{"compound": "TmNiP", "space_group": "P63/mmc", "method": "r2SCAN", "bandwidth of hyperbolic dispersion [eV]": 0.00, "absorptive part ε2 of the interband dielectric function averaged from 800 to 2500 nm": 16}
{"compound": "In₃Au₂Ba₂", "space_group": "C2/m", "method": "r2SCAN", "bandwidth of hyperbolic dispersion [eV]": 0.00, "absorptive part ε2 of the interband dielectric function averaged from 800 to 2500 nm": 40}
{"compound": "Ca₂C₂I", "space_group": "P1̄", "method": "r2SCAN", "bandwidth of hyperbolic dispersion [eV]": 0.59, "absorptive part ε2 of the interband dielectric function averaged from 800 to 2500 nm": 5.4}
{"compound": "Rh₅Hf₄Ca", "space_group": "P4/mmm", "method": "r2SCAN", "bandwidth of hyperbolic dispersion [eV]": 0.00, "absorptive part ε2 of the interband dielectric function averaged from 800 to 2500 nm": 38}
{"compound": "Ga₇Pd₂Y₃", "space_group": "Cmmm", "method": "r2SCAN", "bandwidth of hyperbolic dispersion [eV]": 0.00, "absorptive part ε2 of the interband dielectric function averaged from 800 to 2500 nm": 42}
{"compound": "Mg14GaSi", "space_group": "P-6m2", "method": "r2SCAN", "bandwidth of hyperbolic dispersion [eV]": 0.00, "absorptive part ε2 of the interband dielectric function averaged from 800 to 2500 nm": 80}
{"compound": "InAg₅Mg₇", "space_group": "Imm2", "method": "r2SCAN", "bandwidth of hyperbolic dispersion [eV]": 0.00, "absorptive part ε2 of the interband dielectric function averaged from 800 to 2500 nm": 90}
{"compound": "Ga₄Pd₃TiY₂", "space_group": "P4̄m2", "method": "r2SCAN", "bandwidth of hyperbolic dispersion [eV]": 0.00, "absorptive part ε2 of the interband dielectric function averaged from 800 to 2500 nm": 41}
{"compound": "ordered Ba₀.₅Sr₂.₅Au₂", "space_group": "C2/m", "method": "r2SCAN", "bandwidth of hyperbolic dispersion [eV]": 0.00, "absorptive part ε2 of the interband dielectric function averaged from 800 to 2500 nm": 34}
{"compound": "Al₅Pt₃Er", "space_group": "Pnma", "method": "r2SCAN", "bandwidth of hyperbolic dispersion [eV]": 0.00, "absorptive part ε2 of the interband dielectric function averaged from 800 to 2500 nm": 46}
{"compound": "Pt₂Mg₈Si", "space_group": "Immm", "method": "r2SCAN", "bandwidth of hyperbolic dispersion [eV]": 0.00, "absorptive part ε2 of the interband dielectric function averaged from 800 to 2500 nm": 34}
{"compound": "AlGa₄In₂", "space_group": "Cmmm", "method": "r2SCAN", "bandwidth of hyperbolic dispersion [eV]": 0.00, "absorptive part ε2 of the interband dielectric function averaged from 800 to 2500 nm": 99}